Simulation summary

According to PBEsol, alpha-Mg2C3(001) surface (5.6 Å thick) has an ionization energy of 3.51 eV. According to HISS, SrAgIn(10-10) surface in P-62m, #189 (6.7 Å thick) (remark: doubtful: it includes the strain energy of another functional's geometry) has a surface energy of 0.67 J/m2. At the PBEsol level, a neutral Pd-on-Mg antisite in MgHfPd2 in P63/mmc (32-atom cell) shows a density of states within about 0.4 eV of the Fermi level of 0.542 states/eV per atom. According to r2SCAN+rVV10, an As-on-Te substitution (site 3 of 6) in Sc2Ge3Te6 in Cm, #8 (1/18 substitution) has a lattice constant a of 7.051 Å, a lattice constant b of 4.071 Å, a lattice constant c of 21.86 Å, a mean distance from the doped site to its 3 nearest neighbours of 2.601 Å and a change in volume per atom of -1.029 %. According to PBEsol, neutral antisite Hf on the Mo sublattice in Hf4MoPd3 in P4/mmm, #123 (32-site supercell, all Δμ = 0 relative to the elemental phases) has a defect formation energy of 0.81 eV. At the r2SCAN level, the (100) surface of TiCu3 in Pmmn (8.5 Å film) shows a density of states within about 0.2 eV of the Fermi level of 0.738 states/eV per atom. At the PBEsol level, V5Si(100) surface in Cmmm, #65 (8.1 Å thick) shows a work function of 4.89 eV. According to PBEsol, the (110) surface of HfPd2Au in P4/mmm (7.3 Å film) has a density of states within about 0.2 eV of the Fermi level of 0.439 states/eV per atom. At the r2SCAN+D3(BJ)-ATM+SOC level, Zr2TiN in P63/mmc, #194 (remark: doubtful: it includes the strain energy of another functional's geometry) shows an energy of formation of -0.95 eV/atom. At the LDA level, Ni3Sn2(10-11) surface in R-3m, #166 (8.8 Å thick) shows a density of states within about 0.2 eV of the Fermi level of 0.756 states/eV per atom. At the HSE06 level, a Sb-on-Pb substitution (site 2 of 2) in Pb3Sn2HgSe6 in P-1, #2 (1/9 substitution) (remark: doubtful: it includes the strain energy of another functional's geometry) shows a substitution energy of 1.08 eV. At the HSE06 level, Sc11Ti2Cu13O26 in P1 (far pair) (remark: doubtful) shows a calculated widest gap near the Fermi level of 2.306 eV. According to HSE06, YCuSi(11-20) surface in P63/mmc, #194 (4.1 Å thick) has an electron affinity of 3.41 eV. At the HSE06 level, the (11-20) surface of La2CuSi in R3m (6.3 Å film) shows a work function of 3.01 eV. According to HSE06, the (001) surface of Pd4Ag in Immm (6.9 Å film) has a density of states within about 0.2 eV of the Fermi level of 0.810 states/eV per atom. According to HSE06, Fe2Ir3Zn(110) surface in P4/mmm, #123 (5.7 Å thick) has a density of states within about 0.2 eV of the Fermi level of 0.418 states/eV per atom, a spin polarisation near the Fermi level of -27.69 % and a largest spin moment on one atom of 3.624 μB.